GeO$_4$Tc [No. 12], transition: Néel by r2SCAN linear response -> T_N^MFA (linear response) 717 K, paramagnetic Curie temperature θ$_p$ from linear-response theory -797 K
AgMg$_2$O$_8$P$_2$ [No. 108], transition: Néel by r2SCAN linear response -> T_N^MFA (linear response) 233 K, paramagnetic Curie temperature θ$_p$ from linear-response theory -137 K, width of the magnon spectrum calculated by linear response 196 meV, magnon velocity v$_m$ calculated by the linear-response method 111.1 km/s